Ho5Mg3P5S2 in P3m1 | PBEsol (remark: 4f levels left out) | calculated bandgap: 0.0 eV
Pb2BiI in R-3m | r²SCAN+rVV10 | magnetic moment: 0.0 μB per atom
Li2ScIn in Fm-3m | linear response in PBEsol | electron-phonon coupling constant λ: 0.11
RaSrAs2 in P-6m2 | r²SCAN+rVV10 | density: 5.50 g/cm³ | energy relative to competing phases: 7 meV atom⁻¹ | E_coh per atom: 3.65 eV per atom
MgAu2Al2 in P-3m1 | r2SCAN | magnetic moment: 0.0 μB per atom
SnICl in Pnma | r²SCAN+rVV10 with independent particles and HSE06's gap, at 589 nm | Δn at 589 nm (for hν < direct Eg): 0.324 | n at 589 nm (for ħω < direct Eg): 2.69
IBr in Cmcm | r²SCAN+D4 | average electron effective mass: 1.51 m_0
LiGeBO4 in P63 | r²SCAN+rVV10 (remark: without LO-TO splitting) | highest-frequency Γ mode without LO–TO splitting: 1143 1/cm
RhSbTe in P213, temperature: 300, grain: 50 | Boltzmann equation in PET-MAD (on a structure that the potential relaxed and DFT didn't) | phonon mean free path at 50% cumulative lattice thermal conductivity at 300 K (BTE, machine-learning potential): 91.7 nm | average lattice thermal conductivity at 300 K for a grain size of 50 nm (BTE, machine-learning potential): 6.7 W/(m·K)
MgSc2O4 in Imma | r2SCAN | calculated bandgap: 4.8 eV
Nb3Au2 in I4/mmm | r2SCAN | intrinsic resistivity at 300 K: 29 micro-ohm cm
LiPaN2 in R-3m | rev-vdW-DF2 | V/N: 12 Å^3/atom
V2Os in I4/mmm | PBEsol | phonon-limited electrical resistivity at 300 K in the lowest-resistivity direction: 8.23 micro-ohm cm | ρ_max/ρ_min over crystal directions: 1.25 | electrical resistivity of a square nanowire 8 nm wide at 300 K: 18.9 micro-ohm cm
Si2AsH in Pnma | r²SCAN+D4 | minimum energy spacing between the highest and second-highest valence bands near the band edge: 0.02 eV | mh* along the lightest direction: 0.80 m_0 | maximum eigenvalue of the hole effective-mass tensor: 1.84 m_0 | splitting between the top two valence bands at the VBM: 0.10 eV | mean conduction-band effective mass parallel to the layers: 0.43 m_0
barium tellurite in R3m | r²SCAN+rVV10 | density: 6.12 g/cm³ | energy relative to competing phases: 97 meV atom⁻¹ | E_coh per atom: 4.71 eV per atom
SrPtSi3 in I4mm | PBEsol | phonon-limited electrical resistivity at 300 K in the lowest-resistivity direction: 18.64 micro-ohm cm | ρ_max/ρ_min over crystal directions: 1.49 | resistivity due to phonon scattering at 77 K, calculated with Ziman's formula: 2.43 micro-ohm cm | temperature coefficient of resistivity (TCR) due to electron-phonon scattering at 300 K: 0.39 % per K | electron mean free time in the Drude model at 300 K: 10.5 fs | Drude plasma frequency ωp from PBEsol: 4.72 eV
K3Ta(O2)4 in I-42m | r2SCAN | density: 3.93 g/cm³ | energy relative to competing phases: 122 meV atom⁻¹ | E_coh per atom: 4.34 eV per atom
rutile nickel fluoride | harmonic phonons (r²SCAN+U, with PBE+U's Born charges) | minimum Γ-point optical phonon frequency using r2SCAN with a Hubbard U correction (imaginary modes negative): 63 1/cm | r2SCAN+U wavenumber of the highest optical mode at Γ excluding the non-analytical term: 536 1/cm | minimum phonon frequency over cell-doubling q-points calculated with r2SCAN+U (negative values indicate imaginary modes): 93 1/cm | imaginary soft-mode frequency from r2SCAN with a Hubbard U correction (most negative value, 0 if none): 0 1/cm | maximum phonon frequency ω_max calculated with r²SCAN+U: 553 1/cm | r²SCAN+U mean phonon frequency ⟨ω⟩: 292 1/cm
LiAlSnSe4 in I-4 | r2SCAN | formation energy: -0.9 eV per atom
Li3InO3 in P-31m | HSE06 | calculated smallest direct band-gap energy Eg,dir: 4.79 eV
KSr2Nb3O10 in Cmcm | r2SCAN | magnetic moment: 0.0 μB per atom
Hg2CdSnF6 in Pnnm | r2SCAN | magnetic moment: 0.0 μB per atom
Cs2SnGe3O9 in P63/m | HSE06 | calculated smallest direct band-gap energy Eg,dir: 4.98 eV
Na2PdC2 in P-3m1 | r²SCAN+rVV10 | density: 3.33 g/cm³ | energy relative to competing phases: 43 meV atom⁻¹ | E_coh per atom: 4.42 eV per atom